| compound | space group | case | theory | remark | result |
|---|---|---|---|---|---|
| GaN | - | substitutional Pd on the Ga site, charge -1, spin 1, about Cs symmetry, nucleus: Ga with 4 N at 1.95 to 1.96 Å, 5.13 Å from the atom with the most spin | HSE06 hybrid DFT | - | ⁶⁹Ga quadrupole coupling constant 0.48 MHz; spin density integrated over the atom's Voronoi cell 0.003 electrons; site-projected net spin of s character (PAW sphere) 0.001 electrons; atomic p spin population ρp (PAW sphere) 0.002 electrons |
| beta-Ga2O3 | No. 12 | substitutional Ca on the Ga site next to a vacant Ga site, charge -1, spin 1/2, on the Ga site with 4 O at a mean 1.84 Å and the Ga site with 6 O at a mean 2.00 Å, about C1 symmetry, nucleus: Ga with 4 O at 1.80 to 1.97 Å, 2.71 Å from the atom with the most spin | PBEsol on HSE06 geometries | - | ⁶⁹Ga quadrupole coupling constant 43.9 MHz; spin density integrated over the atom's Voronoi cell -0.001 electrons |
| InGaZnO4 | P2/m | W on In's site, Ga and Zn ordered in rows, charge +1, spin 1, on the In site with 6 O at a mean 2.19 Å, about C2h symmetry, nucleus: Ga with 5 O at 1.86 to 2.16 Å, 3.61 Å from the atom with the most spin, mean of 2 alike | HSE06 hybrid DFT | sensitive to the k-mesh | ⁶⁹Ga quadrupole coupling constant 16.6 MHz; ηQ 0.05; spin density integrated over the atom's Voronoi cell 0.002 electrons; site-projected net spin of s character (PAW sphere) 0.002 electrons; atomic p spin population ρp (PAW sphere) 0.001 electrons |